Simulation summary

Q: What does r2SCAN+rVV10 give for Au2SbS2 (space group C2/m)?
A: The bulk elastic modulus is 33 GPa.

Q: What does r2SCAN give for TaHf2C3 (space group P-3m1)?
A: The density is 13.27 g cm⁻³, the energy relative to competing phases is 3 meV atom⁻¹, the crystal binding energy relative to isolated atoms is 8.24 eV atom⁻¹ and the density of states at the Fermi energy is 0.21 per eV per atom.

Q: What does r2SCAN give for Ga3Cu2Lu2 (space group Cmmm)?
A: The computed bandgap energy is 0.00 eV.

Q: What does the study of a defect (r2SCAN+rVV10, against HSE06's band edges) give for the point defect La_Sr in Bi2Sr4O (space group I4mm)?
A: The mid-gap defect formation energy in the most favourable chemical-potential limit is -0.35 eV and the ΔHf of the defect at EF = E_VBM + Eg/2 on its energetically preferred site, in its most favorable growth limit is -0.35 eV.

Task: estimate the PBEsol result for the Pd2B(120) surface (space group Pnnm).
Answer: γ_surf 1.74 J/m2

Task: estimate the r2SCAN+rVV10 result for Cu2Tl2GeSe4 (space group Fmm2).
Answer: shear elastic modulus 18 GPa and elastic modulus 47 GPa

Q: What does r2SCAN give for double perovskite TaScSr2O6 (space group P2_1/c)?
A: The shear elastic modulus is 91 GPa and the elastic modulus is 231 GPa.

Q: What does r2SCAN+rVV10 give for the ThTl2Se3(001) surface (space group P2_1/m)?
A: The γ_surf is 0.24 J/m2.